Calculated properties

1. Sc2AlGaO6 (space group Cm): r2SCAN volume 12 Å³ per atom
2. Rb2K3Cl5 (space group C2/m): PET-MAD-S 1.6 (machine-learned potential) volume 28 Å³ per atom
3. Bi2Sb2Te5Se (space group Cm): MACE-MPA-0 (machine-learned potential) volume 35 Å³ per atom
4. W7Ta (space group P-4m2): r2SCAN volume 16 Å³ per atom